formula; space group; system; theory; result
CaPd2P2; I4/mmm, #139; -; r2SCAN; "near-Fermi-level density of states (DOS, window half-width ≈ 0.2 eV) 0.351 states/eV per atom; direction-averaged ω_p 5.086 eV; ħω_p,ab 4.453 eV; intraband plasma energy for polarisation parallel to the c axis 6.160 eV; direction-averaged resistivity scaling figure of merit (ρ_0λ) 13.28 10⁻¹⁶ Ω m²; product of resistivity and electron mean free path in the ab plane 16.39 10⁻¹⁶ Ω m²"
HgGa2Te4; I-4, #82; with the lattice vectors of HgIn2Te4; PBEsol; conduction-band effective mass 0.07 m_0